With r²SCAN, we obtain for Ba2CaSi2O7 (P-421m) a ρ of 4.05 g/cc, an E_compound − E_competing phases of 21 meV atom⁻¹ and a cohesive energy (E_coh) of 6.21 eV atom⁻¹.

With r2SCAN+rVV10, we obtain for Cl2 Cu1 Na3 Se1 (P6_3/mmc, hexagonal) a ρ of 3.19 g/cc, an E_compound − E_competing phases of 23 meV atom⁻¹ and a cohesive energy (E_coh) of 3.36 eV atom⁻¹.

Calculations on CaPtO3 (Cmcm) with r²SCAN yield a ρ of 8.23 g/cc, an E_compound − E_competing phases of -16 meV atom⁻¹ and a cohesive energy (E_coh) of 5.05 eV atom⁻¹.

With r2SCAN+U, we obtain for F7 Ni1 O1 Ru1 (C2/m, monoclinic) a ρ of 3.71 g/cc and an E_compound − E_competing phases of -11 meV atom⁻¹.

Calculations on Be3 Ta1 (R-3m, rhombohedral) with PBE yield a ρ of 8.27 g/cc, an E_compound − E_competing phases of -49 meV atom⁻¹, a cohesive energy (E_coh) of 5.07 eV atom⁻¹ and a total DOS at the Fermi energy of 0.26 per eV per atom. As measured, it has a density of 8.345 g/cm³ (X-ray density).

With r2SCAN+rVV10, we obtain for Mn5Br6Cl6 (P1) a ρ of 3.77 g/cc, an E_compound − E_competing phases of 31 meV atom⁻¹ and a cohesive energy (E_coh) of 3.30 eV atom⁻¹.

With r2SCAN+rVV10, we obtain for H2 O2 Pb1 (Pna2_1, orthorhombic) a ρ of 6.58 g/cc, an E_compound − E_competing phases of 30 meV atom⁻¹ and a cohesive energy (E_coh) of 3.82 eV atom⁻¹. Measurements on H2 O2 Pb1 (phase not stated) find a density of 5.69 g/cm³.

Calculations on O3 Rh1 Sr1 (Pm-3m, cubic) with r²SCAN yield a ρ of 6.46 g/cc, an E_compound − E_competing phases of 89 meV atom⁻¹, a cohesive energy (E_coh) of 4.92 eV atom⁻¹ and a total DOS at the Fermi energy of 0.65 per eV per atom.

With r²SCAN, we obtain for SrTcCoSi2 (P4/nmm) a ρ of 5.66 g/cc, a cohesive energy (E_coh) of 4.84 eV atom⁻¹ and a total DOS at the Fermi energy of 0.562 per eV per atom.

With r2SCAN+rVV10, we obtain for Cl1 Dy1 O4 W1 (C2/m, monoclinic) a ρ of 6.19 g/cc and an E_compound − E_competing phases of 3 meV atom⁻¹.

With r2SCAN+rVV10, we obtain for RbTlSe (P-43m) a ρ of 5.93 g/cc, an E_compound − E_competing phases of 69 meV atom⁻¹ and a cohesive energy (E_coh) of 2.78 eV atom⁻¹.

With r2SCAN+U, we obtain for Cs2 F6 Fe1 Hg1 (Fm-3m, cubic) a ρ of 5.68 g/cc and an E_compound − E_competing phases of 87 meV atom⁻¹.